Computed values

Task: estimate the HSE06 result for a (110) thin film of Ti2NbRu3 (film thickness ~9 Å, {110}-oriented with respect to the parent cubic axes, Ir in place of the outermost Ru).
Answer: density of states within about 0.2 eV of the Fermi level 0.378 states/eV per atom

Task: estimate the MS-B86bl result for a (001) thin film of Nb2VC2 (~11 Å thick, indexed on the ordered crystal's axes, outermost V replaced by W).
Answer: density of states within about 0.2 eV of the Fermi level 0.611 states/eV per atom

Q: What does r2SCAN give for MgLa2Co2 in #71?
A: The density of states within about 0.2 eV of the Fermi level is 0.633 states/eV per atom.

Q: What does r2SCAN give for ordered Sr1.5Ca0.5Zn in #123?
A: The density of states within about 0.2 eV of the Fermi level is 0.827 states/eV per atom.